Simulation summary

LDA gives a free-standing 2D crystal of ordered Hf₀.₂₅Ti₀.₇₅Se₁.₅S₀.₅ (remark: doubtful) a work function of 5.62 eV.